DFT results

tetragonal Sc-Pd-Zn compound Sc3Pd12Zn (P4/mmm, tetragonal) was studied in r2SCAN, where its formation energy from the elements equals -0.73 eV atom⁻¹.
Within r2SCAN+rVV10, monoclinic Ce4C2IBr4 (C2/m, monoclinic) is found to have a volume per atom of 28.2 Å3/atom.
rhombohedral Na3Tl3CoO8 (sodium thallium cobalt oxide) (R-3m, rhombohedral) was studied in r2SCAN, where its Curie-Weiss temperature θCW equals 5.1 K.
Within r2SCAN, trigonal CsPbGaF6 (cesium lead gallium fluoride) (P312, trigonal) is found to have a volume per atom of 21.1 Å3/atom.
orthorhombic Y7C3OI6 (Pmma, orthorhombic) was studied in r2SCAN+rVV10, where its computed bandgap energy equals 0.00 eV.
tetragonal Nd2MgGe2 (neodymium magnesium germanide) (P4/mbm, tetragonal) was studied in r2SCAN, where its second-order elastic constant C11 equals 112 GPa, its second-order elastic constant C12 equals 42.4 GPa, its second-order elastic constant C13 equals 50.6 GPa, its second-order elastic constant C33 equals 128 GPa, its second-order elastic constant C44 equals 73.7 GPa and its second-order elastic constant C66 equals 62.0 GPa.
hexagonal Yb-Zn-In compound YbZnIn (P63/mmc, hexagonal) was studied in r2SCAN, where its optical reflectivity R at 450 nm equals 50 %, its optical reflectivity R at 550 nm equals 53 %, its optical reflectivity R at 633 nm equals 65 % and its optical reflectivity R at 650 nm equals 66 %.
tetragonal Y-Sc-In compound Y5ScIn4 (P4/mmm, tetragonal) was studied in r2SCAN, where its magnetic moment per atom equals 0.00 μB/atom.
Within HSE06, C12H11N5O6S (P-1) is found to have a computed minimum direct band gap of 3.20 eV and a computed band gap with SOC of 3.14 eV.
monoclinic K2OHCl (P21/m, monoclinic) was studied in r2SCAN, where its formation energy relative to the convex hull equals 8 meV atom⁻¹, its energy of cohesion equals 3.39 eV atom⁻¹ and its volumetric mass density equals 2.07 g/cm3.
cubic Sc-Mn compound ScMn2 (Fd-3m, cubic) was studied in r2SCAN, where its computed bandgap energy equals 0.00 eV.
Within r2SCAN, Mo8P5 (Pm) is found to have a CIE 1976 lightness of 78, an a* value of 1, a b* of -1 and a CIELAB chroma C* of 1.